Calculated properties

With r2SCAN meta-GGA, we obtain for orthorhombic Ca₃Ta₂O₈ in Cmce a highest polar longitudinal frequency of 871 cm-1.
Calculations on trigonal barium metatantalate (BaTa₂O₆) in P3̄1m with r2SCAN meta-GGA yield a highest polar longitudinal frequency of 702 cm-1.
With r²SCAN+U and HSE06, we obtain for rhombohedral K₂MnU₃O₁₁ in R3̄c a highest polar longitudinal frequency of 814 cm-1.
Calculations on orthorhombic BaLaAgSe₃ in Cmcm with r²SCAN and r²SCAN+rVV10 yield a highest polar longitudinal frequency of 198 cm-1.
Calculations on MnTi(BO3)2 in R-3 with r²SCAN+U and HSE06 yield a highest polar longitudinal frequency of 1397 cm-1.
With r²SCAN+U and HSE06, we obtain for CuCoO3 in R-3 a highest polar longitudinal frequency of 622 cm-1.
Calculations on barite (barium sulphate) with r2SCAN meta-GGA yield a highest polar longitudinal frequency of 1236 cm-1.
Calculations on trigonal Mg₂Ga₂Te₅ in P3̄m1 with r²SCAN and r²SCAN+rVV10 yield a highest polar longitudinal frequency of 264 cm-1.
With r²SCAN and r²SCAN+rVV10, we obtain for tetragonal ZnInAlTe₄ in I4̄ a highest polar longitudinal frequency of 327 cm-1.
Calculations on rhombohedral CsLuS₂ in R3̄m with r²SCAN and r²SCAN+rVV10 yield a highest polar longitudinal frequency of 297 cm-1.
With PBEsol+U, we obtain for trigonal CoAs₂O₆ in P3̄1m a highest polar longitudinal frequency of 743 cm-1.
With r2SCAN meta-GGA, we obtain for orthorhombic CaBiGaB₂O₇ in Cmm2 a highest polar longitudinal frequency of 1213 cm-1.
Calculations on triclinic copper(II) hexafluoroantimonate (CuSb₂F₁₂) in P1̄ with r²SCAN+rVV10 and HSE06 yield a highest polar longitudinal frequency of 725 cm-1.
Calculations on K2InP2S7 in C2/m with r²SCAN and r²SCAN+rVV10 yield a highest polar longitudinal frequency of 636 cm-1.
With PBEsol+U, we obtain for infinite-layer CaCuO₂ a highest polar longitudinal frequency of 662 cm-1.
Calculations on monoclinic NiV₂O₆·4H₂O in C2/c with r²SCAN+U and HSE06 yield a highest polar longitudinal frequency of 3646 cm-1.